crystal	case	theory	remark	result
CH3Cl adsorbed on W(110)	-	rev-vdW-DF2	this method missed its lab check on binding energies	adsorption free energy in the harmonic approximation at 200 °C and 10 Pa 0.43 eV; adsorption free energy in the harmonic approximation at 300 °C and 10 Pa 0.65 eV; adsorption free energy in the harmonic approximation at 400 °C and 10 Pa 0.86 eV
ZnO:Zr (P63mc, [Zr] = 1.2×10²¹ cm⁻³, 2.78% of Zn sites)	periodically repeated neutral dopants, lattice constants fixed at the undoped r2SCAN values, no SOC	LAK on r2SCAN geometries	the same calculation in HSE06 missed its lab check	calculated ΔE_g (undoped host, same electron density, jellium background) -0.022 eV; increase in the optical gap ΔE_g,opt (undoped host, equal electron density in jellium) 1.842 eV; optical effective mass m*_opt of the dopant-free host with as many extra electrons and a uniform neutralizing background 0.561 m₀; unscreened plasma energy ħω_p of the undoped host at the same electron density in jellium 2.41 eV
gaseous GeMeI	name: iodo(methyl)germanium	r2SCAN-D4//ωB97X-D3(BJ)	not checked against measurements; probably a little low, as the bonds to iodine come out too short	vertical EA 1.18 eV; vertical electron detachment energy of the anion 1.45 eV
low-density amorphous structure of InGaZnO4 at 5.24 grams per cubic centimetre	In atom (neighbours O at 2.02, 2.06, 2.15, 2.15 and 2.34 Å; nearest metal Ga at 3.11 Å; 4.47 Å from the defect) at an O vacancy (charge +1; the missing O was bonded to 1 Ga and 3 Zn; nearest metals Ga at 1.8 Å, Zn at 2.5 Å, Zn at 2.5 Å, Zn at 2.7 Å and Zn at 3.7 Å)	r²SCAN	not checked against measurements; a learned potential made the glass; this method's Ga and In couplings were 30 to 70% too small in two measured radicals; the isotropic part lacks core polarization; this form is never the stable one in HSE06	¹¹⁵In isotropic hyperfine coupling constant 69.9 MHz; ¹¹⁵In HFCC (smallest-magnitude principal component) 66.1 MHz; principal value of A(¹¹⁵In) with the second-largest magnitude 66.7 MHz; principal value of A(¹¹⁵In) with the largest magnitude 77.1 MHz
cleavage of the Si–N bond of the silicon nitride cluster model Si(NH2)2F-NH2 by H3PO4 in aqueous solution	with 3 extra explicit water molecules and 1 M etchant, via an associative route	ωB97M-V/C-PCM//B3LYP-D4	this method missed its lab check; the change with temperature is unreliable; ωB97M-V's Si-N barriers are far below those from measured etch rates	per-bond log10 TST rate (rate in s⁻¹) for 1 M etchant at T = 80 °C 7.7; per-bond log10 TST rate (rate in s⁻¹) for 1 M etchant at T = 160 °C 8.2
monoclinic hafnium oxide	Mn-on-Hf substitution (Mn_Hf), charge +1, spin 2, about C1 symmetry, nucleus: Hf with 7 O at 2.04 to 2.22 Å, 3.1 Å from the atom with the most spin	PBEsol on HSE06 geometries	the ground state is unsure	local spin population from Voronoi analysis 0.005 electrons
clean, distorted cubic TaN(100) surface	surface Ta atom (bonded to 5 N, and to S of the adsorbate; 0.6 Å below the adsorbate-free surface's top heavy atom) beside reacted SF6 (split into F2S (on Ta) and 4 × F (on Ta)), areal coverage of 0.65 per square nanometer	r2SCAN ΔSCF on r2SCAN+rVV10 geometries	its lab check passed, but had no case like this; the thin slab distorts; the surface is metastable, as it has a lower form; the slab is probably too thin, so it may be 0.4 eV off; other products may be lower	Ta 4f7/2 chemical shift referenced to the substrate's own Ta 4f7/2 line -0.34 eV; initial-state component of the Ta 4f7/2 binding energy shift with respect to the substrate line -0.46 eV; final-state (screening) contribution to the Ta 4f7/2 binding energy shift from the substrate line 0.12 eV
pyridine adsorbed on hydroxylated β-Ga2O3(010), with 5.8 terminal OH and 5.8 bridging OH per nm²	adsorbed as the whole molecule, 0.73 per square nanometre	r2SCAN+rVV10	-	Bader charge on the adsorbate (net, positive for electron loss) 0.11 e; vacuum level shift upon adsorption -0.73 eV